Calculated properties

The reaction C3H4F3S* → C3H3F3 + S* + H* at a full inhibitor layer of CF3C2H4SH (bound by CF3C2H4SH + OH* → C3H4SF3* + H2O; 3.3 per nm²) on amorphous HfO2 with 6.7 OH per nm² (1.19 nm² cell) was studied in transition-state theory on HSE06-D3(BJ)//r2SCAN+rVV10 (remark: r2SCAN+rVV10 missed its lab check on layers' densities and losses; one patch of a glass that a learned potential made; the loss may only thin the layer; with estimated vibrations), where its log10(net TOF / s⁻¹) at 150 °C, without competing reactions equals -10.6, its log10(net TOF / s⁻¹) at 250 °C, without competing reactions equals -6.2, its log10(net TOF / s⁻¹) at 350 °C, without competing reactions equals -3.2 and its log10(net TOF / s⁻¹) at 450 °C, without competing reactions equals -1.0. The reaction Mo(PhEt)2 → Mo(PhEt)* + PhEt (with further changes of bonds; Mo(PhEt)2 = bis(ethylbenzene)molybdenum) on dried amorphous SiO2 surface exposing strained Si sites (free OH density 1.4 nm⁻²) (1.45 nm² cell, gas at 10 Pa) was studied in transition-state theory on r2SCAN+rVV10 (remark: this method missed its lab check on sticking probabilities; a lower path may exist; a spin crossing wasn't calculated; one patch of a glass that a learned potential made; other bonds change too; the path was followed in a higher electronic state; the saddle may be that of another motion; the slab has a lower form), where its log10(net TOF / s⁻¹) at 150 °C, without competing reactions equals -3.9, its log10(net TOF / s⁻¹) at 250 °C, without competing reactions equals -3.4, its log10(net TOF / s⁻¹) at 350 °C, without competing reactions equals -3.1 and its log10(net TOF / s⁻¹) at 450 °C, without competing reactions equals -2.8.